Computed values

With r2SCAN, we obtain for the (0 1 0) surface plane of Ge11S2 (Cmcm) an E_vac − E_VBM of 5.2 eV.

Calculations on the (2 1 0) surface plane of strontium zinc telluride SrZnTe2 (Pnma) with r2SCAN+rVV10 yield an E_vac − E_VBM of 5.1 eV.